Simulation summary

Q: What does HSE06 give for BaGaF₆ (R3̄m)?
A: The largest sphere-integrated F moment magnitude is 0.17 Bohr magnetons.

Task: estimate the r²SCAN result for Mn6BP (C2).
Answer: plasma frequency ωp 0.95 eV, √⟨v_F²⟩ 0.84 ×10⁵ m/s, bulk resistivity × electron mean free path 51.0 ×10⁻¹⁶ Ω m², min. plasma freq. 0.79 eV, ωp,max 1.04 eV and resistivity scaling figure of merit ρλ for the best axis 43.2 ×10⁻¹⁶ Ω m²

Task: estimate the r²SCAN result for Ba3U2P2O5 (I4/mmm).
Answer: V/N 21.2 Å^3/atom

Q: What does r²SCAN give for HfFe₃Ge₂ (P6₃/mmc)?
A: The log-log slope of magnetic moment versus volume is 1.16 and the bulk modulus of elasticity is 137 GPa.

Q: What does r²SCAN give for Eu₂(SO₄)₃ (R3̄c)?
A: The minimum S–O interatomic distance is 1.47 Å and the minimum Eu–O interatomic distance is 2.29 Å.

Q: What does r²SCAN+rVV10 give for RbBaTaS₄ (Pnma)?
A: The B/G ratio is 2.58, the longitudinal elastic wave velocity (vl) is 3.24 km s⁻¹, the vt is 1.64 km s⁻¹, the mean sound velocity vm is 1.83 km s⁻¹, the Debye temp. is 177 K and the minimum lattice contribution to the thermal conductivity is 0.38 W/mK.

Q: What does r²SCAN give for WFeRh2 (P4/mmm)?
A: The enthalpy of formation is -0.11 eV atom⁻¹.

Task: estimate the r²SCAN+rVV10 result for LiC5H3O2N4·2H2O (P1).
Answer: K0 29 GPa

Task: estimate the r²SCAN result for Sr₄Sb₆O₁₉ (I23).
Answer: electron effective mass for density of states calculations 0.39 m0, effective conduction band density of states (300 K) 6.2e+18 cm^-3, energy offset of the second conduction band from the first 2.26 eV, hole mass 34 m0, density-of-states mass md* for holes 38 m0 and effective density of states in the valence band at 300 K 5.8e+21 cm^-3

Task: estimate the r²SCAN result for Ba3RhAg2 (Pnma).
Answer: minimum Rh–Ag interatomic distance 2.80 Å and minimum Ba–Rh interatomic distance 3.12 Å

Q: What does r²SCAN+rVV10 give for BaSrAuN (Cmcm)?
A: The B/G ratio is 2.28, the longitudinal elastic wave velocity (vl) is 3.27 km s⁻¹, the vt is 1.72 km s⁻¹, the mean sound velocity vm is 1.92 km s⁻¹, the Debye temp. is 196 K and the minimum lattice contribution to the thermal conductivity is 0.44 W/mK.

Q: What does r²SCAN give for Ni₂Rh₃Pt₄ (C2/m)?
A: The Rh–Rh nearest-neighbor distance is 2.64 Å, the minimum Ni–Rh interatomic distance is 2.66 Å, the minimum Ni–Pt interatomic distance is 2.67 Å and the minimum Rh–Pt interatomic distance is 2.67 Å.

Q: What does HSE06 give for ThZnPN (R3̄m)?
A: The calculated smallest direct gap is 1.88 eV, the calculated energy gap including spin-orbit interaction is 1.76 eV and the calculated min. direct gap (incl. SOC) is 1.83 eV.

Q: What does r²SCAN+rVV10 give for Pb₂ZnO₂Cl₂ (C2/m)?
A: The enthalpy of formation is -1.50 eV atom⁻¹.

Q: What does r²SCAN give for CrMnGaC (P6₃mc)?
A: The absolute value of eQV_zz/h at the manganese nucleus is 8.65 MHz, the highest ν_NQR(Mn) is 2.60 MHz, the main component Vzz of the EFG tensor at Ga is -12.2 ×10²¹ V/m², the asymmetry parameter η of the Ga EFG tensor is 0.00, the absolute value of eQV_zz/h at the gallium nucleus is 50.4 MHz and the highest ν_NQR(Ga) is 25.2 MHz.

Task: estimate the r²SCAN result for Pd₂ZnAl₆ (C2/m).
Answer: real part ε1 of the complex permittivity for 633 nm light -23 and imaginary part of the relative permittivity at 633 nm 25